Simulation summary

PdKIO$_{5}$ in Imma; r2SCAN+rVV10; formation energy per atom: -0.8 eV/atom